Calculations on CuIrGeS4 in Imma with SOGGA yield a computed direct gap E<sub>g</sub>,dir of 0.683 eV.
With DFT-HSE06, we obtain for NaRbK<sub>2</sub>OI<sub>2</sub> in I4mm, No. 107 a computed direct gap E<sub>g</sub>,dir of 2.480 eV.
With DFT (LDA), we obtain for Ca6ZrSe8 in Fm-3m (-1.2% biaxial strain in the (111) plane) a computed direct gap E<sub>g</sub>,dir of 1.501 eV.
With DD-RSH-CAM, we obtain for VCoSi in F-43m, No. 216 (ε<sub>biax</sub> = +0.8% in the (001) plane) a computed direct gap E<sub>g</sub>,dir of 1.502 eV.
Calculations on InBN<sub>2</sub> in I-42d, No. 122 with DD-RSH-CAM yield a computed direct gap E<sub>g</sub>,dir of 3.240 eV.
With DFT-HSE06, we obtain for RbGaTe<sub>2</sub> in I4/mcm, No. 140 a computed direct gap E<sub>g</sub>,dir of 1.957 eV.
Calculations on Ba<sub>2</sub>SrO<sub>3</sub> in Cmcm, No. 63 with DFT-PBEsol yield a computed direct gap E<sub>g</sub>,dir of 2.637 eV.
Calculations on Na2PdH6 in Fm-3m (+1% uniaxial strain along [001]) with DFT-HSE06 yield a computed direct gap E<sub>g</sub>,dir of 4.655 eV.
Calculations on GaAl<sub>5</sub>As<sub>5</sub>Sb in P3m1, No. 156 with DFT-HSE06 yield a computed direct gap E<sub>g</sub>,dir of 0.949 eV and an orientationally averaged effective hole mass (harmonic average) of 0.280 mₑ.
With HSE03, we obtain for Bi<sub>2</sub>Se<sub>3</sub> in P-3m1, No. 164 a computed direct gap E<sub>g</sub>,dir of 0.832 eV. Measurements on Bi2Se3 (tetradymite, R-3m) find a band gap of 0.27 eV (298 K).
Calculations on MgCd4SeTe4 in Imm2 (on the lattice of MgZn4SeTe4) with DFT (LDA) yield a computed direct gap E<sub>g</sub>,dir of 1.080 eV.
Calculations on LaZrTaO6 in P-31c with DD-r²SCANH yield a computed direct gap E<sub>g</sub>,dir of 6.953 eV.
Calculations on BiSbIn<sub>2</sub>O<sub>6</sub> in Pmn2<sub>1</sub>, No. 31 with DFT-HSE06 yield a computed direct gap E<sub>g</sub>,dir of 3.203 eV.
Calculations on KCa2InBr6 in R3 with DFT (LDA) yield a computed direct gap E<sub>g</sub>,dir of 3.358 eV.
Calculations on MgZnS2 in P-4m2 (-1% biaxial strain in the (001) plane) with mBJ yield a computed direct gap E<sub>g</sub>,dir of 4.232 eV.
Calculations on Zn<sub>2</sub>GeSiSbP<sub>3</sub> in P1, No. 1 with DFT-HSE06 yield a computed direct gap E<sub>g</sub>,dir of 1.558 eV.